Simulation summary

HSE06 predicts that a neutral Ti-site vacancy (12-fold site) in CoTi$_5$ (P6$_3$/mmc) (supercell size: 36 atoms) (remark: doubtful: the average over energy may be far from the value at the Fermi level itself, and can even change the other way) has a density of states within about 0.4 eV of the Fermi level of 0.760 states/eV per atom.
HSE06 gives a neutral Zn-site vacancy in ZnRhY$_6$ (C2/m) (supercell size: 32 atoms) a density of states within about 0.4 eV of the Fermi level of 0.957 states/eV per atom.